DFT results

a-InGaZnO4 (low density, 5.53 g/cc), Zn atom (bonded to 4 O; 2.48 Å from the defect) at an O vacancy (charge +2; the missing O was bonded to 1 Ga and 2 Zn; nearest metals Zn at 2.2 Å, Ga at 2.3 Å, Zn at 2.5 Å, Zn at 3.1 Å and Ga at 3.7 Å); LAK on r2SCAN geometries (remark: such values missed their lab check; a learned potential made the glass); zinc-67 quadrupolar coupling C_Q: -23.9 MHz